Computed values

Within r²SCAN, the Ag_i defect in alpha-Al2O3 (charge +1, atom: Ag with 6 O at 2.17 to 2.18 Å and 2 Al at 2.25 to 2.26 Å, part of the defect) (remark: metastable, as the same atoms form a lower defect) is found to have a Bader charge of Ag (ground state) of 0.38 e.